RPBE ΔSCF on r2SCAN+rVV10 geometries gives a Cl atom (bonded to Si) of intact adsorbed SiH2Cl2 on bare Mo(110) slab (coverage 0.89 per nm²) (remark: its lab check passed, but had no case like this; at best metastable, as a reacted form is lower) a Cl 2p3/2 BE (vs. EF, one-point calibration to experiment) of 199.14 eV. RPBE ΔSCF on r2SCAN+rVV10 geometries gives a Cl atom (bonded to Ti, and to 2 Ru of the surface; one of 2 alike) of intact adsorbed TiCl4 on bare Ru(0001) slab (coverage 0.99 per nm²) (remark: its lab check passed, but had no case like this) a Cl 2p3/2 BE (vs. EF, one-point calibration to experiment) of 198.96 eV. PBEsol ΔSCF on r2SCAN+rVV10 geometries gives a Cl atom (bonded to Si; one of 3 alike) of intact adsorbed SiCl4 on Ir(111)-(2×2)-O (θ = 1/4, fcc sites) (coverage 0.98 per nm²) (remark: its lab check passed, but had no case like this; at best metastable, as a reacted form is lower) a Cl 2p3/2 BE (vs. EF, one-point calibration to experiment) of 200.02 eV. PBEsol ΔSCF on r2SCAN+rVV10 geometries predicts that a Cl atom (bonded to Si; one of 4 alike) of intact adsorbed Si2Cl6 on hydroxylated α-Al₂O₃(0001) surface with 15.3 bridging OH groups per nm² (coverage 0.73 per nm²) (remark: its lab check passed, but had no case like this; partly dissociated, with a bond stretched by over 18%; a bond of the surface opens) has a Cl 2p3/2 binding energy (referenced to the vacuum level of the adsorbate-free surface, calibrated to one measured line) of 203.65 eV. PBEsol ΔSCF on r2SCAN+rVV10 geometries predicts that a Cl atom (bonded to Zr of the surface) of reacted HCl (split into Cl (on Zr) and H (on O)) on bare monoclinic ZrO2(-111) (coverage 0.75 per nm²) (remark: its lab check passed, but had no case like this; other products may be lower) has a Cl 2p3/2 binding energy (referenced to the vacuum level of the adsorbate-free surface, calibrated to one measured line) of 203.31 eV. HSE06 ΔSCF on r2SCAN+rVV10 geometries gives a Cl atom (in Cl3Si; bonded to Si, and to Si of the surface) of reacted SiCl4 (split into Cl3Si (on N and Si) and Cl (on Si)) on bare (0001) β-Si₃N₄ (coverage 0.67 per nm²) (remark: its lab check passed, but had no case like this; the surface is metastable, as it has a lower form; other products may be lower) a Cl 2p3/2 binding energy (referenced to the vacuum level of the adsorbate-free surface, calibrated to one measured line) of 206.65 eV. PBEsol ΔSCF on r2SCAN+rVV10 geometries predicts that a Cl atom (bonded to 3 In of the surface) of the adsorbed product of the step MoO2Cl2 → MoO2Cl* + Cl* on (111)-oriented bixbyite In₂O₃ with a bare surface (coverage 0.56 per nm²) (remark: its lab check passed, but had no case like this; the product may have lower forms) has a Cl 2p3/2 binding energy (referenced to the vacuum level of the adsorbate-free surface, calibrated to one measured line) of 204.51 eV. PBEsol ΔSCF on r2SCAN+rVV10 geometries predicts that a Cl atom (bonded to Ti of the surface) of the adsorbed product of the step MoCl5 → MoCl4* + Cl* on clean (100) surface of TiN (coverage 0.86 per nm²) (remark: its lab check passed, but had no case like this; the product may have lower forms) has a Cl 2p3/2 BE (vs. EF, one-point calibration to experiment) of 197.84 eV.